formula	method	remark	result
CCCC(CF2)O on the Al/Cu-terminated η2-CuAl(001) surface, with a the longest and b the shortest cell axis	optB88-vdW//rev-vdW-DF2	the same calculation in rev-vdW-DF2 missed its lab check	energy of formation from CH4(g), H2O(g), HF(g) and H2(g) 8.33 eV
CH3C(O)CHC(CH2)O adsorbed on Ir(100)	rev-vdW-DF2	this method missed its lab check	ΔEf (vs. CH4(g), H2O(g), H2(g)) 3.65 eV